[ωB97X-D3(BJ)] gas-phase ligand exchange Nb((CH3)3CN)(N(CH3)2)3 + Si2H6 → NbH((CH3)3CN)(N(CH3)2)2 + CH3N(CH3)SiH2SiH3: length of the reacting Nb–N bond in the first reactant = 2.00 Å, BO_Mayer(Nb–N) of the reacting bond in reactant 1 = 0.85, Hirshfeld charge of Nb in the first reactant = 0.78 e, d(Si–H) of the reacting bond in the second reactant = 1.49 Å, Mayer bond order (MBO) of the reactive Si–H bond in the second reactant = 0.95, q(Si) (Hirshfeld, reacting atom of reactant 2) = 0.2 e